When Co3MoTi4 (space group P4/mmm, No. 123) is calculated with DFT (PBEsol) (remark: without LO-TO splitting), the highest-frequency Γ mode without LO–TO splitting is 336 cm⁻¹.